Simulation summary

crystal; space group; case; theory; remark; result
BaRhIrSn2; P4/nmm; Ag substituting for Rh, 10% Ag; OFR2; -; density of states within about 0.4 eV of the Fermi level 0.675 states/eV per atom
Zn2SbNi3O8; R-3m, rhombohedral; -; r2SCAN; not the ground state; "density of states within about 0.4 eV of the Fermi level 0.191 states/eV per atom; spin polarisation near the Fermi level 95.38 %; largest spin moment on one atom 1.447 μB"
La2Pt4SnSi3; C222, orthorhombic; gallium atom occupying a silicon lattice site (GaSi) (5-fold site), 1 in every 9 substituted; PBEsol; -; density of states within about 0.4 eV of the Fermi level 0.493 states/eV per atom
Ca2Rh6B; Fm-3m; -; PBEsol; -; density of states within about 0.4 eV of the Fermi level 0.812 states/eV per atom
alpha-FeSi2; -; ruthenium atom occupying a silicon lattice site (RuSi), 1 in every 16 substituted; SCAN; -; density of states within about 0.4 eV of the Fermi level 0.344 states/eV per atom
W5MoIr5Cu; Pm; -; PBEsol; -; density of states within about 0.4 eV of the Fermi level 0.591 states/eV per atom
La4Co2PdAuC2; I4/mmm, tetragonal; -; LDA; -; density of states within about 0.4 eV of the Fermi level 0.586 states/eV per atom
Cu4Si; I4/m, tetragonal; -; r2SCAN-L; -; density of states within about 0.4 eV of the Fermi level 0.260 states/eV per atom
PdRuF6; R-3, rhombohedral; iron atom occupying a ruthenium lattice site (FeRu), 1 in every 4 substituted; HSE06; doubtful: the cell isn't fully relaxed; "density of states within about 0.4 eV of the Fermi level 0.126 states/eV per atom; spin polarisation near the Fermi level -99.11 %; net spin moment of the cell 10 μB; largest spin moment on one atom 4.251 μB"
CsCl-type RhIn; Pm-3m, cubic; -; HSE06; -; density of states within about 0.4 eV of the Fermi level 0.385 states/eV per atom
Ba3CrN3; P63/m, hexagonal; -; OFR2; -; density of states within about 0.4 eV of the Fermi level 0.189 states/eV per atom
modified-fluorite RuO2; -; silicon atom occupying an oxygen lattice site (SiO), 6.25% Si doping; PBEsol; -; density of states within about 0.4 eV of the Fermi level 0.567 states/eV per atom